DFT results

At the PBEsol level, Mn substituting for Co in SrCo2C2 [I4/mmm] (1 in 10) shows a density of states within about 0.4 eV of the Fermi level of 0.353 states/eV per atom.

At the MVS level, tetragonal Mg4Ag5Sn [P4/mmm, No. 123] shows a density of states within about 0.2 eV of the Fermi level of 0.273 states/eV per atom.